Calculated properties

According to r2SCAN+rVV10, the reaction SiH2Cl2(g) + H* → SiHCl2* + H2(g) (exchange with a surface group; the two bonds swap partners) at a surface Ge atom on H-covered Ge(110) (cell cross-section 1.36 nm² parallel to the surface) (remark: not checked against measurements) has an E_ads of the unreacted molecule (negative = bound) of -0.23 eV, a ΔE_rxn from the separated reactants to the separated products of -0.35 eV, a reaction energy ΔE, separated reactants → adsorbed products (before desorption) of -0.39 eV and an E_des of the gaseous product of 0.04 eV.
According to r2SCAN+rVV10 with PBEsol's Born charges and ε∞, the perovskite modification of SrZrO₃ ((001)-oriented film under -2% biaxial strain, space group P21/m, pseudocubic axes with a ≤ b, single domain, 0 K, constant strain) (remark: not checked against measurements) has a lowest principal value of the static dielectric constant κ of 25.7, an intermediate principal static relative permittivity of 28.9 and a static relative permittivity ε_r (maximum principal value) of 42.1.